crystal & case & theory & remark & result \\
\hline
gallium nitride & Mo interstitial defect (Mo$_\text{i}$), charge +1, spin 1/2, about C3v symmetry, nucleus: Ga with 4 N at 1.92 to 2.00 Å and 1 Mo at 2.69 Å, 2.69 Å from the atom with the most spin, mean of 3 alike & HSE06 & the sign means little, as η is near 1 & ⁶⁹Ga quadrupole coupling constant -15.2 MHz; asymmetry parameter η 0.93 \\
β-gallium oxide & Ti-Zn pair (Ti$_\text{Ga}$–Zn$_\text{Ga}$), charge +1, spin 1/2, on the Ga site with 4 O at a mean 1.84 Å and the Ga site with 6 O at a mean 2.00 Å, about C1 symmetry, nucleus: Ga with 4 O at 1.83 to 1.87 Å, 3.29 Å from the atom with the most spin & HSE06 & - & ⁶⁹Ga quadrupole coupling constant 19.4 MHz; asymmetry parameter η 0.75; net spin within the atom's Voronoi cell -0.002 electrons; PAW-sphere s spin population of the atom -0.002 electrons; integrated p spin density inside the atomic PAW sphere -0.003 electrons; integrated d spin density inside the atomic PAW sphere 0.001 electrons \\